Ir3ZrMg2 (010) [Cmmm, #65], 20.1-Å-thick slab / r²SCAN / electron work function 4.5 eV
WMo2Si6 [Fmmm], (010) surface, 7.8 Å film / HSE06 / electron work function 4.5 eV
NiPd2RuGe2 (100) [P42/nmc, #137], 3.7-Å-thick slab / PBEsol / electron work function 4.8 eV
PtTaS2Se2, Se-site Cl (Cl_Se) (next to 2 Pt and 1 Ta) in a sheet, 12.5% Cl doping / PBEsol / electron work function 5.0 eV
hexagonal close-packed Sn (0001), 16.0-Å-thick slab / LDA+SOC / electron work function 4.5 eV; vs experiment: Sn (I41/amd): work function 4.5 eV
NiRh2Ge (110) [Fm-3m, #225], 6.2-Å-thick slab / PBEsol / electron work function 4.9 eV
ScZnSn [Pnma], (100) surface, 13.3 Å film / LDA / electron work function 4.2 eV
WTaN (11-20) [P3m1, #156], 4.6-Å-thick slab / vdW-DF / electron work function 3.5 eV
Fe3Si4 (010) [C2/m, #12], 7.2-Å-thick slab / r²SCAN / electron work function 4.6 eV
Mo3Nb5 (110) [P4/mmm, #123], 6.8-Å-thick slab / r²SCAN / electron work function 4.6 eV
ZrSnSe4 [Pmn21], sheet, 3 layers / r²SCAN+D3(BJ) / electron work function 6.1 eV
AlRh2Sc3 (110) [P4/mmm, #123], 4.6-Å-thick slab / r²SCAN / electron work function 3.7 eV
Ag6ZnGa5 [C2/m], (010) surface, 4.4 Å film / LDA / electron work function 4.7 eV
AlPt6Y2, thin (001)-oriented layer, film thickness ~12 Å, plane indexed on the ordered lattice / MS1 / electron work function 4.7 eV
MgLaIrSi2 [I-4m2], (100) surface, 6.2 Å film / r²SCAN / electron work function 3.7 eV
Al3Au3La, thin (100)-oriented layer, ≈9-Å-thick layer with the outermost Al substituted by In, indices in the ordered crystal's lattice basis / HSE06 / electron work function 4.1 eV
Co2FeB (010) [Pnma, #62], 13.0-Å-thick slab / r²SCAN / electron work function 4.1 eV
VPt3S2Se6, sheet / PBEsol / electron work function 4.9 eV
Rh2MgSi (001) [Cmcm, #63], 10.5-Å-thick slab / HSE06 / electron work function 3.9 eV
PtTiBa (101) [P4/nmm, #129], 11.6-Å-thick slab / r²SCAN / electron work function 3.1 eV
Ru2SrSiP (100) [I4mm, #107], 4.1-Å-thick slab / r²SCAN / electron work function 4.0 eV
CaPtPdIn [F-43m], (110) surface, 7.1 Å film / r²SCAN-L / electron work function 3.3 eV
PdMg5 (101) [P4/mmm, #123], 12.4-Å-thick slab / HSE06 / electron work function 3.6 eV
Al7Ag4 (100) [C2/m, #12], 9.1-Å-thick slab / HSE12s / electron work function 3.8 eV